Crystal & Symmetry & System & Method & Remark & Result \\
\hline
diamond cubic Si & Fd-3m & In on Si's site next to interstitial Cu, in its lowest form at each charge & HSE06 & - & relaxation volume in charge state 0 17.3 Å3; minimum dE_f/dε over defect orientations for biaxial tensile strain in the (001) plane, charge state 0 -137 meV/%; upper bound over defect orientations of the formation energy change per unit tensile biaxial strain in the (001) plane, defect charge 0 -126 meV/%; strain derivative of the defect formation energy for uniaxial stress along [110] (tensile strain positive), charge state 0, minimum over defect orientations -64 meV/%; dE_f/dε for uniaxial stress ∥ [110] (ε > 0 in tension, q = 0, max. over orientations) -55 meV/% \\
amorphous In2O3 & - & In atom (neighbours O at 2.05, 2.13, 2.19 and 2.20 Å; H at 1.88 Å; nearest metal In at 3.32 Å; 1.88 Å from the defect) at an O vacancy holding one H (charge +1; as H on metal; the missing O was bonded to 3 In; nearest metals In at 2.2 Å, In at 2.2 Å, In at 2.3 Å, In at 3.8 Å and In at 3.8 Å) & LAK ΔSCF on r²SCAN geometries & not checked against measurements; a learned potential made the glass; without the cell's charged background, about 0.2 eV higher per unit of positive charge & ΔBE(In 3d) relative to the In mean in the defect-free film 0.29 eV \\
InGaZnO4 (amorphous, low density, 5.24 g/cm³) & - & In atom (bonded to 6 O; 3.99 Å from the defect) at an O vacancy (charge 0; the missing O was bonded to 1 Ga and 2 Zn; nearest metals Ga at 1.6 Å, Zn at 1.7 Å, Zn at 2.1 Å, Zn at 2.9 Å and Ga at 3.0 Å) & HSE06 on r²SCAN geometries & such values missed their lab check, which had only other elements; a learned potential made the glass; includes a lasting rearrangement of the glass & C_Q (e²qQ/h) of ¹¹⁵In 330 MHz \\
loss of F from Al(N(CH3)2)3F* to form Al(N(CH3)2)3* + F* on the IrAl(110) facet with a mixed aluminum–iridium top layer & - & - & RPBE//rev-vdW-DF2 & this method puts whole depositions too far uphill & reaction energy for separately adsorbed reactants and products -0.09 eV \\
adsorbed AlCl3 on Al-terminated Al3Ti(110) & - & - & r²SCAN+rVV10//rev-vdW-DF2 & the same calculation in rev-vdW-DF2 missed its lab check & E_ad (negative = bound) -2.14 eV; formation energy, ΔE_form, using solid Al, HCl gas and H2 gas as references -5.27 eV \\
beta-trisilicon tetranitride & - & silicon-site rhenium, minimum-energy configuration at every charge state & DD-r²SCAN & not checked against measurements & (0/-1) CTL above the VBM 4.09 eV; pressure coefficient of ε(0/-1) − E_V 5 meV/GPa; pressure coefficient of the depth of the (0/-1) charge transition level below the conduction band edge 9 meV/GPa \\
α-quartz silicon(IV) oxide & P3_221 & phosphorus-vacancy pair (P_Si–V_O), charge -1, C1 symmetry, local vibrational mode: the 2nd highest of 2, mostly of atoms other than the defect's P, in a phonon gap & r2SCAN & may lie within the host's longitudinal optical band & squared amplitude of the normalised mass-weighted eigenvector on one O atom at a distance of 1.67 Å from the defect P 0.37; squared amplitude of the normalised mass-weighted eigenvector on one O atom at a distance of 1.66 Å from the defect P 0.25; mode kinetic energy fraction on the larger contributor of 2 nearby Si atoms 0.19; mode kinetic energy fraction on the smaller contributor of 2 nearby Si atoms 0.11 \\
Au & Fm-3m & slip by 1/6[11-2] on (111), beside an intrinsic fault, as in twinning & RPBE on r²SCAN geometries & not checked against measurements & γ_us (normal relaxation only, referenced to perfect crystal) 77.8 mJ/m²; generalized stacking fault energy (GSFE) at the end of the slip path, referenced to the perfect crystal, relaxed only normal to the fault plane 25.4 mJ/m² \\
polar Pca2₁ phase of Hf0.5Zr0.5O2 with 6.25 cat.% Sc and 6.25 cat.% Ta & - & zero pressure, single Hf14Zr14Sc2Ta2O64 SQS realization, uniform (no nucleation or domain walls) switching through the tetragonal phase & LDA & the same calculation in r2SCAN+rVV10 missed its lab check; real films switch at far lower fields & intrinsic coercive field from max. dE/dP along the path, forward switching 14.8 MV/cm; intrinsic switching field from the maximum slope of the energy path, backward 15.5 MV/cm \\
a free-standing (011) film of 8 cation layers cut from polar orthorhombic (Pca21) Hf0.5Zr0.5O2 & - & polar axis c, Hf and Zr in alternate planes, with 2 H2O taken up on each face per 37 Å² cell & one-shot HSE06 on r²SCAN+rVV10 orbitals and geometries & the same calculation in r2SCAN+rVV10 missed its lab check; includes the effect of the field from its faces' net charge; it may have no barrier to the lower form; rough, as the bare film leaves this phase; only metastable & binding energy per adsorbed H2O relative to the pristine film (negative for favorable binding) -1.049 eV \\
vapor-phase elimination of atomic F from CFBr2 to give CBr2 & - & - & ωB97M-V//ωB97X-D3(BJ) & not checked against measurements & bond dissociation energy (BDE) at 0 K 4.24 eV \\
Ru(10-11) with adsorbed CH2C(CH)O & - & - & r²SCAN+rVV10//rev-vdW-DF2 & the same calculation in rev-vdW-DF2 missed its lab check & formation energy relative to CH4(g), H2O(g) and H2(g) 2.55 eV \\
cubic Sc2O3 & Ia-3 & N on O's site next to a vacancy of O, charge +1, atom: O with 4 Sc at 1.97 to 2.21 Å, 4.3 Å from the defect & HSE06 ΔSCF on r²SCAN geometries & such values missed their lab check & O 1s core-level binding energy shift from the defect-free crystal 0.59 eV \\
monoclinic hafnium(IV) oxide & - & hafnium-site aluminum, 0 charge state, S = 1/2, symmetry close to C1 & HSE06 & a lower, rearranged state exists & sum of Al atomic spin populations -0.01 electrons; sum of Hf atomic spin populations -0.02 electrons; sum of O atomic spin populations 1.03 electrons \\
amorphous In-Ga-Zn oxide (In:Ga:Zn = 1:3:6) & - & Zn atom (bonded to 3 O; to 4 O without the defect; 2.61 Å from the defect) at an O vacancy holding one H (charge -1; as H on metal; the missing O was bonded to 1 Ga and 3 Zn; nearest metals Ga at 1.8 Å, Zn at 1.9 Å, Zn at 2.2 Å, Zn at 2.6 Å and Zn at 3.3 Å) & LAK on r²SCAN geometries & such values missed their lab check; a learned potential made the glass; metals trap two of the electrons, and in HSE06 such forms are almost never as stable as charge +1 & ⁶⁷Zn NQCC (C_Q) 53.0 MHz \\
interfacial F in the Ir(111)/two-layer graphene coincidence supercell & - & interfacial area of 0.83 nm² per solute, 13:16 surface-cell matching, rotated 13.9°, strains of -0.5% and -0.5% applied to the graphene & r²SCAN+rVV10 & not checked against measurements; an idealized interface, with no sites tried inside the graphene & ΔE_seg (free surface) for a solute moving from a bulk Ir substitutional site onto the Ir fracture surface, negative if bound -4.45 eV \\
AlH2(CH2CHCH2) on Al/Ni-terminated NiAl(110) & - & - & detailed balance with unit sticking on r²SCAN+rVV10//rev-vdW-DF2 & the same calculation in rev-vdW-DF2 missed its lab check on binding energies & log10 of the desorption rate constant in s⁻¹ at 200 °C -7.6; log10 of the desorption rate constant in s⁻¹ at 300 °C -3.2; log10 of the desorption rate constant in s⁻¹ at 400 °C -0.2 \\
O + O system (two neutral atoms in free space) & - & lowest electronic state found, head-on collision, vs. center-of-mass energy & scalar-relativistic PBE0 & not checked against measurements & distance of closest approach r_0 at E = 3000 eV 0.1376 Å \\
pair of neutral Ga and Zr atoms in vacuum & - & state: lowest found, energy reference: free atoms & scalar-relativistic PBE0 & not checked against measurements & pair interaction energy at an interatomic distance of 0.3 Å 7952.0 eV; pair interaction energy at an interatomic distance of 0.35 Å 5357.8 eV; pair interaction energy at an interatomic distance of 0.4 Å 3720.5 eV; pair interaction energy at an interatomic distance of 0.45 Å 2650.6 eV; pair interaction energy at an interatomic distance of 0.5 Å 1951.2 eV; pair interaction energy at an interatomic distance of 0.6 Å 1068.3 eV \\
rupture of the Si–O bond of SiF3-OB(OH)2 (a molecular model of borosilicate glass) by the HF2⁻ anion in water & - & extra explicit waters: 3, etchant: 1 M, mechanism: associative & ωB97M-V/SMD//B3LYP-D4 & this method missed its lab check & Gibbs free energy of TS4 (Si–O cleavage and H transfer) relative to the separated reactants at 25 °C -15.8 kJ mol⁻¹; relative Gibbs energy of the post-reaction complex (25 °C, separated reactants as zero) -68.3 kJ mol⁻¹ \\
aqueous [Pd(OH)2(H2O)2] & - & square planar, singlet & ωB97M-V/SMD//B3LYP-D4 with no outer waters & - & HOMO eigenvalue -9.248 eV; LUMO level (possibly a diffuse orbital) 0.516 eV; ΔG_solv (implicit solvent) -138.9 kJ mol⁻¹; dipole moment 7.58 D \\
a Ge dangling bond (backed by two Si and one Ge) near the interface of SiO2 on relaxed Si0.5Ge0.5(001) & - & 0.9 Å into the Si0.5Ge0.5 from interface 1, total charge 0, reaction: Ge• + HF → Ge-F + H & r²SCAN + harmonic transition-state theory & one path at one site in one model; the released atom ends up bonded, not free; only H's modes are counted; no tunnelling; not checked against measurements & hydrogen/deuterium rate ratio of the forward reaction at 125 °C 6.3; hydrogen/deuterium rate ratio of the forward reaction at 400 °C 3.0 \\
pair of neutral Li and Be atoms in vacuum & - & unrestricted formalism, lowest electronic state obtained & scalar-relativistic r²SCAN & - & spin-squared expectation value ⟨S²⟩ at 1.2 Å 3.75; spin-squared expectation value ⟨S²⟩ at 1.3 Å 0.81; spin-squared expectation value ⟨S²⟩ at 1.4 Å 0.80; spin-squared expectation value ⟨S²⟩ at 1.5 Å 0.79; spin-squared expectation value ⟨S²⟩ at 1.6 Å 0.78; spin-squared expectation value ⟨S²⟩ at 1.8 Å 0.77 \\
Si–H bond cleavage in the silicon cluster model Si(SiH3)(OH)2-H by OH⁻ in aqueous solution & - & extra explicit waters: 3, etchant: 1 M, mechanism: associative & PBE0-D3(BJ)/SMD//B3LYP-D4 & this method missed its lab check & relative Gibbs energy of the post-reaction complex (25 °C, separated reactants as zero) -94.5 kJ mol⁻¹ \\
gaseous BF2(NH2) & - & name: aminodifluoroborane & CCSD(T)//ωB97X-D3(BJ) & - & vertical IE 11.56 eV \\
h-BN-like GaN with 8.33% Y substitution on the cation sublattice, layers constrained to be planar & - & Ga44Y4N48 SQS supercell, one configuration, coherent with wurtzite (0001) at -3% biaxial strain & PBEsol & not checked against measurements & a-axis lattice parameter 3.139 Å; c-axis lattice parameter 5.854 Å \\
disilicon dinitride oxide (Si2N2O) & Cmc2_1 & nitrogen–silicon divacancy (V_N–V_Si), net charge +1, spin quantum number 1, approx. C1 local symmetry & r²SCAN on HSE06 geometries & - & sum of N atomic spin populations 1.77 electrons; sum of O atomic spin populations 0.18 electrons; sum of Si atomic spin populations 0.05 electrons \\
gallium mononitride (GaN) & P6_3mc & I1 stacking fault on (0001), 3% tensile strain normal to the plane, including the work done against the constant normal stress & r2SCAN & - & normal displacement across the fault (positive for expansion) 0.004 Å; change in electron potential energy across the fault in the direction of the cation face -0.067 eV \\
NiHBr⁻(g) → NiH⁻(g) + Br(g) & - & - & ωB97M-V//ωB97X-D3(BJ) & not checked against measurements; a ground state's spin is unsure & 0 K dissociation energy 5.01 eV \\
the reaction CH3I* → CH3* + I* on Ni(111) & - & - & optB88-vdW//rev-vdW-DF2 & not checked against measurements & reaction energy for separately adsorbed reactants and products -1.39 eV \\
amorphous Al2O3 with 7.2 OH per nm² & - & reaction O-H* + AlMe3 → O-AlMe2* + CH4 (AlMe3 = trimethylaluminium) at a full inhibitor layer of bis(dimethylamino)dimethylsilane (bound by SiMe2(NMe2)2 + H* → SiC4H12N* + C2H7N; 1.8 per nm²), 1.11 nm² cell, gas at 10 Pa & transition-state theory on optB88-vdW//r²SCAN+rVV10 & not checked against measurements; one patch of a glass that a learned potential made; the slab has a lower form; with estimated vibrations & log₁₀ of the net reaction rate per surface site (s⁻¹) at 150 °C, side reactions ignored 0.1; log₁₀ of the net reaction rate per surface site (s⁻¹) at 250 °C, side reactions ignored 2.5; log₁₀ of the net reaction rate per surface site (s⁻¹) at 350 °C, side reactions ignored 2.3 \\
AlMe2Cl adsorbed on a free sheet of graphene & - & coverage 0.77 per nm², intact & RPA@PBEsol//r²SCAN+rVV10 & not checked against measurements; counts from the monomer, though the vapour can be largely dimers & energy of adsorption, negative when adsorption is favorable -0.43 eV \\